Simulation summary

formula, space group, functional, result
Ba2LaTaO6, "C2/m, monoclinic", GGA-PBE, ΔEf -3.09 eV/atom
LuPtSi2, "Immm, orthorhombic", r²SCAN, mass per unit volume 10.18 g/cm3; decomposition energy ΔEd (compound minus competing phases) -20 meV/atom; atomisation energy per atom 5.82 eV/atom; electronic density of states at the Fermi level N(EF) 0.21 per eV per atom
La2O2I, "P4/nmm, tetragonal", r²SCAN+rVV10, volume 26.3 A^3/atom
TlLuSe2, "R-3m, rhombohedral", rev-vdW-DF2, magnetic moment 0.00 μ_B/atom
SbI3Br2Cl6, "P-1, triclinic", r²SCAN+D4, magnetic moment 0.00 μ_B/atom
Nb3Mo3Si2, "R32, rhombohedral", r²SCAN, ΔEf -0.44 eV/atom
CeOs4P12, "Im-3, cubic", r²SCAN+rVV10, volume 15.5 A^3/atom
NaGe2VO6, C2/c, r²SCAN+U, ΔEf -2.14 eV/atom